{"formula": "parallel-aligned van der Waals bilayer of MoSi2N4 with an AbBcBbA bottom layer and a BcCaCcB top layer", "case": "under +2% biaxial strain, stacking listed bottom to top, anions in uppercase", "xc": "optB86b-vdW", "remark": "not checked against measurements", "distance from the top atomic plane of the lower layer to the bottom atomic plane of the upper layer [angstrom]": 2.976, "potential step ΔV (upper minus lower vacuum) [mV]": 172.9, "interlayer shear phonon frequency with the layers treated as rigid [cm⁻¹]": 19.0, "out-of-plane rigid-layer mode frequency [cm⁻¹]": 33.2, "difference in mean electrostatic potential at the atomic sites (upper layer minus lower) [mV]": 169.0}